polar orthorhombic (Pca21) ZrO2 with Mg on 6.25% of the cation sites and compensating vacancies on 3.12% of the O sites, clamped to the polar phase's (001) plane at +2% biaxial strain, in its own lowest orientation, one quasi-random Zr30Mg2O62 cell | r2SCAN+rVV10 | Q_Bader(Mg), mean: 1.77 e | Q_Bader(Zr), mean: 2.68 e | Q_Bader(O), mean: -1.35 e
bare θ-TaN(0001), ending in Ta, ordered monolayer of the amine C4H11N (R-NH2 → RNH2*, R = butyl), 3.84 molecules per nm², 2 per cell | rev-vdW-DF2 (remark: not checked against measurements; the uncoated surface has a lower, rebuilt form) | monolayer formation energy per molecule from the uncoated substrate and the vapor (negative values favorable): -1.40 eV | grafting energy per unit area from the vapour onto the ungrafted surface (negative = favourable): -5.4 eV/nm²
clean TiN(100) surface, ordered monolayer of the carboxylic acid C19H38O2 (R-COOH → RCOO* + ½ H2, R = octadecyl), coverage 3.2 molecules nm⁻², 2 per surface cell | rev-vdW-DF2 (remark: this kind of calculation missed its lab check; such changes were mostly too negative) | work-function modification Δϕ due to the coating: 0.17 eV
YAl3N4 [Cm], Nb(Al) defect, ordered alloy, Wyckoff position 2a, coordinated by 4 N at an average distance of 1.95 Å | DFT-r2SCAN (remark: the spin is unsure) | N_unpaired (q = +2): 0.0 | N_unpaired (q = +1): 1 | N_unpaired (q = 0): 2 | Nb local moment for q = +1 (PAW sphere): 0.59 μ_B | Nb local moment for q = 0 (PAW sphere): 1.14 μ_B